Computed values

At the r²SCAN level, an In atom (bonded to 6 O; 2.89 Å from the defect) at interstitial H (charge -1; as a hydroxyl; nearest metals Ga at 2.5 Å, Ga at 2.6 Å, In at 2.7 Å, In at 2.7 Å and In at 2.8 Å) in amorphous In-Ga-Zn-O (In:Ga:Zn = 2:1:1) (remark: such values missed their lab check, which had only other elements; a learned potential made the glass; metals trap two of the electrons, and in HSE06 such forms are almost never as stable as charge +1; includes a lasting rearrangement of the glass) shows a quadrupole coupling C_Q of ¹¹⁵In of 206 MHz and a field-gradient asymmetry η of 0.87.
According to r²SCAN, an In atom (with a share of the trapped electrons; neighbours O at 2.09, 2.11, 2.18 and 2.39 Å; nearest metal In at 2.68 Å; 4.05 Å from the defect) at interstitial H (charge -1; as a hydroxyl; nearest metals Ga at 2.5 Å, Zn at 2.7 Å, In at 3.0 Å, In at 3.2 Å and Zn at 3.6 Å) in InGaZnO<sub>4</sub> (amorphous) (remark: such values missed their lab check, which had only other elements; a learned potential made the glass; metals trap two of the electrons, and in HSE06 such forms are almost never as stable as charge +1; includes a lasting rearrangement of the glass) has a quadrupole coupling C_Q of ¹¹⁵In of -295 MHz and a field-gradient asymmetry η of 0.78.
According to LAK on r2SCAN geometries, an In atom (bonded to 5 O; to 4 O without the defect; 3.37 Å from the defect) at interstitial H (charge -1; as a hydroxyl; nearest metals In at 2.4 Å, Zn at 2.5 Å, In at 2.5 Å, In at 2.8 Å and In at 2.9 Å) in amorphous In-Ga-Zn oxide (In:Ga:Zn = 4:1:1) (remark: such values missed their lab check, which had only other elements; a learned potential made the glass; metals trap two of the electrons, and in HSE06 such forms are almost never as stable as charge +1; includes a lasting rearrangement of the glass) has a quadrupole coupling C_Q of ¹¹⁵In of 133 MHz.
According to LAK on r2SCAN geometries, an In atom (bonded to 5 O at 2.04 to 2.15 Å) in amorphous In-Ga-Zn-O (In:Ga:Zn = 2:2:1) (defect-free, quenched sample 8) (remark: such values missed their lab check, which had only other elements; a learned potential made the glass) has a quadrupole coupling C_Q of ¹¹⁵In of 145 MHz.
At the LAK on r2SCAN geometries level, an In atom (bonded to 6 O; 3.74 Å from the defect) at an O vacancy holding two H (charge 0; as two H on metals; the missing O was bonded to 2 In and 2 Zn; nearest metals Zn at 1.9 Å, In at 2.2 Å, Zn at 2.5 Å, In at 2.5 Å and Zn at 3.0 Å) in amorphous In-Ga-Zn-O (In:Ga:Zn = 3:1:1) (remark: such values missed their lab check, which had only other elements; a learned potential made the glass) shows a quadrupole coupling C_Q of ¹¹⁵In of 181 MHz.
According to r²SCAN, an In atom (bonded to 5 O; 3.57 Å from the defect) at an O vacancy (charge 0; the missing O was bonded to 1 In, 2 Ga and 1 Zn; nearest metals Ga at 1.5 Å, In at 1.9 Å, Zn at 2.0 Å, Ga at 2.4 Å and In at 3.2 Å) in amorphous In-Ga-Zn-O (In:Ga:Zn = 2:1:3) (remark: such values missed their lab check, which had only other elements; a learned potential made the glass) has a quadrupole coupling C_Q of ¹¹⁵In of 192 MHz and a field-gradient asymmetry η of 0.42.
According to r²SCAN, an In atom (with a share of the trapped electrons; neighbours O at 2.19, 2.19 and 2.23 Å; H at 2.33 Å; nearest metal In at 3.02 Å; 2.1 Å from the defect) at an O vacancy holding one H (charge -1; as H on metal; the missing O was bonded to 2 In, 1 Ga and 1 Zn; nearest metals Zn at 1.9 Å, Ga at 2.0 Å, In at 2.1 Å, In at 2.4 Å and Ga at 3.4 Å) in amorphous In-Ga-Zn-O (In:Ga:Zn = 3:1:2) (remark: such values missed their lab check, which had only other elements; a learned potential made the glass; it may ionize in a larger cell; metals trap two of the electrons, and in HSE06 such forms are almost never as stable as charge +1; the sign means little, as η is near 1) has a quadrupole coupling C_Q of ¹¹⁵In of -156 MHz and a field-gradient asymmetry η of 0.88.
According to LAK on r2SCAN geometries, an In atom (bonded to 6 O at 2.07 to 2.32 Å) in amorphous In-Ga-Zn oxide (In:Ga:Zn = 5:1:3) (defect-free, quenched sample 1) (remark: such values missed their lab check, which had only other elements; a learned potential made the glass; the sign means little, as η is near 1) has a quadrupole coupling C_Q of ¹¹⁵In of -220 MHz.